In adatom on free-standing 1H-MoS$_2$ monolayer with a MoS_3 vacancy cut from the upper face, one Mo removed with three of its S neighbours, at the saddle point for penetration through the sheet by r²SCAN+rVV10 → vertical displacement from the sheet midplane, upward positive -0.50 Å, net Bader charge of In 0.80 e, μ_In (Hirshfeld) 0.05 μB, net spin moment 1 μB, closest In–S distance 2.46 Å, closest In–Mo distance 2.81 Å
gas-phase reaction SnMe(OMe)3 → Sn(OMe)3 + Me by r²SCAN-D4//PBE0-D3(BJ) → reaction enthalpy for bond cleavage at 298 K 245.8 kJ mol⁻¹
In-Ga-O in the amorphous phase (In:Ga at. ratio 3:1), O atom (bonded to 3 In and 1 Ga at 2.02 to 2.13 Å), pristine, quenched model 1 by LAK on r²SCAN geometries (remark: such values missed their lab check; a learned potential made the glass) → nuclear quadrupole coupling constant C_Q of ¹⁷O 0.53 MHz
monoclinic (P21/c) Hf0.5Zr0.5O2, clamped to the polar phase's (011) plane at -2% biaxial strain, in its own lowest orientation, one quasi-random Hf16Zr16O64 cell by DFT (PBEsol) (remark: not checked against measurements) → tr(ε^S)/3 (static, relative) 21.5, static permittivity normal to the film (at fixed strain, with its long axis at about 45° to the film's normal, its twofold axis in the film's plane and the normal within its acute angle) 19.2, orientationally averaged ε$_∞$ 5.11, lowest principal static dielectric constant at constant strain 16.7, intermediate principal component of the static permittivity tensor (clamped) 21.8, largest eigenvalue of the static dielectric tensor at fixed strain 25.9
Cu2O (Pn-3m), vacancy of O next to interstitial H, charge -1 by r2SCAN meta-GGA (remark: such values missed their lab check) → O 1s ΔBE (initial state, defective minus perfect crystal, 2-atom average at 3.0 Å from the defect center) -0.76 eV, O 1s ΔBE (initial state, defective minus perfect crystal, 2-atom average at 3.2 Å from the defect center) -0.55 eV, ΔE$_B$(O 1s) w.r.t. perfect bulk (initial-state approx., 1 atom, 3.5 Å from defect center) -0.79 eV
AlEt3 adsorbed on bare RuAl(110), molecular adsorbate, areal density 1.00 nm⁻² by r²SCAN+rVV10 → shortest bond from adsorbate Al to surface Al 2.69 Å, shortest Al-Ru bond length between adsorbate and surface 2.50 Å, shortest C-Ru bond length between adsorbate and surface 2.31 Å, shortest H-Ru bond length between adsorbate and surface 2.02 Å, largest-magnitude change in Al-C bond length on adsorption (signed) 0.241 Å, largest-magnitude change in C-H bond length on adsorption (signed) 0.038 Å
tetragonal In$_8$La$_2$Rh (P4/mmm, tetragonal), geometry optimized at the r²SCAN level by r²SCAN with spin–orbit coupling → ρ₀λ product along a (constant mean free path approximation) 14.9 ×10⁻¹⁶ Ω m², ρ₀λ product along c (constant mean free path approximation) 34.8 ×10⁻¹⁶ Ω m², resistivity × mean free path (constant MFP, based on direction-averaged conductivity) 18.4 ×10⁻¹⁶ Ω m²
β-N$_4$Si$_3$ (P6$_3$/m, hexagonal), P-vacancy pair ($\mathrm{P_{Si}}$–$\mathrm{Va_{N}}$), charge +1, spin 1/2, on the N site with 3 Si at a mean 1.74 Å, about C1 symmetry, nucleus: Si with 4 N at 1.72 to 1.75 Å, 2.91 Å from the atom with the most spin by HSE06 hybrid DFT (remark: this charge is never the stable one; the isotropic part lacks core polarization) → eigenvalue of A(²⁹Si) closest to zero -20.2 MHz, intermediate-magnitude principal value of the ²⁹Si hyperfine tensor -20.3 MHz, largest-magnitude principal value of the ²⁹Si hyperfine tensor -26.2 MHz
reaction Br$_2$ + InCl$_2$(NH$_2$)(H$_2$O) → NH$_2$Br + InBrCl$_2$(H$_2$O) in aqueous solution, 1 mol dm⁻³ in pure water, undissociated forms, no explicit solvent by r²SCAN-D4/SMD//B3LYP-D4 (remark: checked against only a few measurements) → ΔG at 25 °C -5.4 kJ mol⁻¹
monoclinic ordered Hf$_{0.5}$Zr$_{0.5}$O$_2$ (Pc, monoclinic), C-N pair ($\mathrm{C_{O}}$–$\mathrm{N_{O}}$), ordered alloy, ground-state structure in each charge state by r2SCAN meta-GGA (remark: the supercell may bias an open shell's anisotropy; not checked against measurements) → lowest eigenvalue of the elastic dipole tensor in charge state 0 (positive for lattice expansion) -11.6 eV, intermediate principal elastic dipole component, charge 0 (sign convention: positive = expansive) 8.1 eV, elastic dipole tensor, max. principal value (q = 0, > 0 for expansion) 17.5 eV
gas-phase reaction B(OMe)3 → B(OMe)2 + OMe by PBE0-D3(BJ) (remark: not checked against measurements) → reaction enthalpy for bond cleavage at 298 K 534.5 kJ mol⁻¹, entropy of reaction at 298 K and 1 bar 184 J/(mol K)
clean Cu(111) surface, reaction AlMe2(OiPr) → AlMe(OiPr)* + Me* (AlMe2(OiPr) = isopropoxodimethylaluminium) at a full inhibitor layer of acetylacetone (enol) (bound by Hacac → C5H7O2* + ½ H2; 2.7 per nm²), supercell area of 1.48 nm² by r²SCAN+rVV10 (remark: the inhibitors move aside, over an unknown barrier) → Bader partial charge on the reacting Al atom in the transition-state structure 2.14 e, Bader partial charge on the reacting C atom in the transition-state structure -0.48 e
polar orthorhombic (Pca21) HfO2 with Sc on 6.25% of the cation sites and compensating vacancies on 1.56% of the O sites, (001) film at -3% biaxial strain, one quasi-random Hf30Sc2O63 cell by r²SCAN+rVV10 (remark: not checked against measurements) → unit-cell edge length a 5.067 Å, b-axis lattice constant 4.868 Å, c lattice parameter 5.159 Å
α-quartz O$_2$Si (P3$_2$21, trigonal), Hf-H pair ($\mathrm{Hf_{Si}}$–$\mathrm{H_{i}}$), μ$_{tot}$(q = 0) = 1 μB, μ$_{tot}$(q = -1) = 0 μB, q = 0 in a metastable atomic configuration by DD-r²SCAN (remark: one charge is never the lowest (negative U)) → total mass-weighted distortion ΔQ (0/-1) 5.06 amu^½ Å, maximum atomic displacement between charge states 0 and -1 0.97 Å
wurtzite AlN with substitutional Be (8.33% of cations) and substitutional O (8.33% of anions), zero stress, one Al$_{44}$Be$_4$N$_{44}$O$_4$ SQS supercell, coherent switching path through the planar layered-hexagonal structure by r2SCAN meta-GGA (remark: the same calculation in r2SCAN+rVV10 missed its lab check; real films switch at far lower fields) → theoretical intrinsic coercivity from the steepest slope of the polarization-reversal path, forward 31.7 MV/cm, intrinsic E$_c$ from the steepest slope of the path (backward) 30.8 MV/cm
gaseous CBrI⁺, doublet, cation of: bromoiodomethylene by ωB97X-D3(BJ) → q$_{Hirshfeld}$(C) 0.05 e, q$_{Hirshfeld}$(Br) 0.42 e, q$_{Hirshfeld}$(I) 0.53 e, Hirshfeld spin population on the C atom 0.61, Hirshfeld spin population on the Br atom 0.19, Hirshfeld spin population on the I atom 0.20
clean Mo(110) surface, reaction MoOCl4 → MoOCl3* + Cl* at a full inhibitor layer of aniline (bound by aniline → C6H6N* + ½ H2; 2.6 per nm²), less one molecule per cell,, supercell area of 1.54 nm² by optB88-vdW//r²SCAN+rVV10 (remark: not checked against measurements) → apparent barrier (transition state vs. separated reactants) -5.34 eV, activation barrier from the adsorbed state 0.22 eV
zinc-blende CSi, interstitial P ($\mathrm{P_{i}}$), charge state +5, free-carrier scattering neglected, defect concentration 1 × 10²⁰ cm⁻³ by PBEsol (partly with r²SCAN force constants) + T-matrix and Boltzmann transport (remark: the same calculation in r2SCAN missed its lab check on dopants that give free carriers; the defect's scattering is probably a little low; may not be converged in the phonon mesh) → loss of lattice thermal conductivity (LTC) at 300 K 67 %, Δ(1/κ) at 300 K 4.3 m K/kW
In-Ga-Zn oxide (amorphous, 3:2:1 metal atomic ratio), Ga atom (bonded to 4 O; 3.39 Å from the defect) at an O vacancy (charge 0; the missing O was bonded to 2 In and 1 Ga; nearest metals In at 1.7 Å, In at 1.8 Å, Ga at 2.4 Å, In at 3.0 Å and Ga at 3.4 Å) by r2SCAN meta-GGA (remark: such values missed their lab check; a learned potential made the glass) → nuclear quadrupole coupling constant C_Q of ⁷¹Ga 15.4 MHz, EFG tensor asymmetry 0.64
Ir(CH$_2$CHCH)(CO)$_3$* dissociation into Ir(CO)$_3$* and CH$_2$CHCH* on the Al/Ir-terminated IrAl(110) surface by RPBE//rev-vdW-DF2 → barrier height from the adsorbed reactant to the transition state 0.40 eV
adlayer of Me-amd on Sc/Si-terminated ScSi(010) (axes c < a < b), 1.16 nm² cell, Me-amd: N,N'-dimethylacetamidinate by rev-vdW-DF2 (remark: not checked against measurements; a forced packing, past saturation) → coverage-dependent average formation energy per adsorbate, θ = 4.3 nm⁻², relative to CH$_4$, NH$_3$ and H$_2$ in the gas phase 2.89 eV
an extra Cu atom in amorphous Al3O3N, mean over cells' lowest sites by r²SCAN+rVV10 on r²SCAN geometries (remark: not checked against measurements; a learned potential made the glass; charge or spin leaves the guest in some cells) → ε(2+/+) − E$_v$ 0.68 eV
amorphous In-Ga-Zn oxide (In:Ga:Zn = 2:1:2), Zn atom (with a share of the trapped electrons; neighbours O at 1.97, 1.99 and 2.43 Å; nearest metal Zn at 2.42 Å; 3.52 Å from the defect) at interstitial H (charge -1; as a hydroxyl; nearest metals Zn at 2.6 Å, In at 2.7 Å, In at 2.7 Å, In at 2.8 Å and Zn at 3.0 Å) by HSE06 on r²SCAN geometries (remark: such values missed their lab check; a learned potential made the glass; metals trap two of the electrons, and in HSE06 such forms are almost never as stable as charge +1; includes a lasting rearrangement of the glass; the sign means little, as η is near 1) → C_Q (e²qQ/h) of ⁶⁷Zn 32.8 MHz, EFG tensor asymmetry 0.91
2H-MoS$_2$:Br (P63/mmc, 6.25% S-site substitution, [Br] = 2.3×10²¹ cm⁻³), bulk layered compound, periodic impurities in the neutral charge state, lattice vectors from r2SCAN+rVV10 before doping, SOC off by HSE06 on r²SCAN+rVV10 geometries (remark: not checked against measurements) → ε$_F$ − ε$_c$ for rigid undoped-host bands at matched electron concentration 0.186 eV, Fermi-level density of states N(E$_F$) for the same number of electrons in rigid host bands 1.8e+22 per eV per cm³
amorphous In-Ga-Zn oxide (In:Ga:Zn = 2:3:1), H atom (of a hydroxyl; nearest O at 0.971 and 2.07 Å; its O has Ga at 1.88 Å (which has 5 O), In at 2.21 Å (6 O)) at interstitial H (charge +1; as a hydroxyl; nearest metals Ga at 2.4 Å, In at 2.4 Å, Zn at 2.5 Å, Ga at 2.6 Å and Ga at 2.9 Å) by HSE06 on r²SCAN geometries (remark: such values missed their lab check, which had only other elements; a learned potential made the glass) → ²H quadrupole coupling constant C_Q 0.279 MHz, EFG tensor asymmetry 0.07
In-Ga-O in the amorphous phase (In:Ga at. ratio 1:1), Ga atom (with a share of the trapped electrons; neighbours O at 1.86, 1.90, 2.01 and 2.18 Å; nearest metal In at 2.65 Å; 1.58 Å from the defect) at an O vacancy (charge 0; the missing O was bonded to 1 In and 3 Ga; nearest metals In at 1.5 Å, Ga at 1.6 Å, Ga at 2.7 Å, Ga at 2.7 Å and Ga at 3.1 Å) by r2SCAN meta-GGA (remark: not checked against measurements; a learned potential made the glass; includes a lasting rearrangement of the glass; with the core hole its sign may differ) → initial-state Ga 1s core-level shift (CLS) from the mean Ga binding energy in the defect-free film 0.15 eV, initial-state Ga 1s core-level binding energy shift relative to the same atom in the defect-free structure 0.17 eV
gas-phase ion-pair formation e⁻ + MoCl3(PMe3)2 → MoCl2(PMe3)2⁺ + Cl⁻ + e⁻ by ωB97M-V//ωB97X-D3(BJ) (remark: not checked against measurements; a ground state's spin is unsure) → E$_{th}$ (thermochemical, 0 K) 6.03 eV
In-Ga-Zn oxide (amorphous, 3:1:2 metal atomic ratio), O atom (of a hydroxyl; neighbours Zn at 2.14 Å (which has 5 O), In at 2.15 Å (6 O), In at 2.57 Å (6 O); H at 0.979 Å; 0.98 Å from the defect) at interstitial H (charge +1; as a hydroxyl; nearest metals Zn at 2.4 Å, In at 2.5 Å, In at 2.7 Å, Ga at 3.0 Å and In at 3.0 Å), 1 eV smearing, energy calibration from the experimental ZnO peak position by r²SCAN with half a core hole (remark: such values missed their lab check; a learned potential made the glass) → rising-edge energy at 0.25 Mb in the O K-edge absorption spectrum 533.19 eV, intensity-weighted mean energy of the O K-edge absorption (528–548 eV) 539.72 eV, O K-edge XAS peak position (1st of 3 peaks) 535.0 eV, O K-edge absorption peak energy (2nd of 3 peaks) 540.8 eV, O K-edge absorption peak energy (3rd of 3 peaks) 546.8 eV
amorphous Al$_2$O$_3$ with 7.2 OH/nm², reaction O-[C3H9Si]* + AlMe3 → O-AlMe2* + [C3H9Si]Me (AlMe3 = trimethylaluminium) at a full inhibitor layer of (dimethylamino)trimethylsilane (bound by SiMe3(NMe2) + H* → SiC3H9* + C2H7N; 2.7 per nm²), less one molecule per cell,, in-plane cell area 1.11 nm², pressure of the gas 10 Pa by transition-state theory on HSE06-D3(BJ)//r²SCAN+rVV10 (remark: not checked against measurements; from a constrained structure, not a true saddle; one patch of a glass that a learned potential made; the slab has a lower form; with estimated vibrations) → log10 of the net rate per site in s⁻¹ at 150 °C, ignoring competing reactions -11.9, log10 of the net rate per site in s⁻¹ at 250 °C, ignoring competing reactions -7.1, log10 of the net rate per site in s⁻¹ at 350 °C, ignoring competing reactions -4.2
cubic Ru (Fm$\bar{3}$m, cubic), slip by 1/6[11$\bar{2}$] on the (111) plane, next to a pre-existing ISF, as in twin formation by LDA on r²SCAN geometries (remark: not checked against measurements) → unstable stacking fault energy (also relaxed sideways, relative to the perfect crystal) 255 mJ/m²
tetragonal (P42/nmc) Hf0.5Zr0.5O2 with Zn on 3.12% of the cation sites and compensating vacancies on 1.56% of the O sites, stress-free, one quasi-random Zr16Hf15ZnO63 cell by DFT-LDA (remark: the same calculation in r2SCAN+rVV10 missed its lab check) → energy relative to the polar orthorhombic Pca2_1 phase 19.6 meV per formula unit
cubic O$_3$Y$_2$ (Ia$\bar{3}$, cubic), vacant O site ($\mathrm{Va_{O}}$), charge -1, spin 1/2, about C1 symmetry, nucleus: O with 4 Y at 2.24 to 2.30 Å, 4.32 Å from the atom with the most spin by r²SCAN on HSE06 geometries → ¹⁷O quadrupolar coupling constant C$_Q$ -0.91 MHz, atomic spin population (Voronoi partitioning) 0.038 electrons